According to LDA, WCoCaBaO6 (space group F-43m, #216) (remark: doubtful: it includes the strain energy of another functional's geometry) has an energy of mixing ΔE_mix (reference states: Ba2CoWO6 and Ca2CoWO6, both in space group Fm-3m) of 16.63 meV per atom.